Computed values

r²SCAN gives O8Rb3W2 (C2/c, monoclinic) an atomic volume of 20.0 Å³ per atom.
r²SCAN gives HfSiTa (P-62m, hexagonal) an atomic volume of 17.5 Å³ per atom.